DFT results

[Ca(C5H7O2)(H2O)5]+ in water, pentagonal bipyramidal, singlet, ligand bound by 2 carbonyl O; ligand, in any protonation state: acetylacetonate
functional: ωB97M-V/SMD//B3LYP-D4 with no outer waters
Wiberg bond order from Ca to the ligand's carbonyl O: 0.07
lowest Wiberg bond order from Ca to water: 0.05
highest Wiberg bond order from Ca to water: 0.06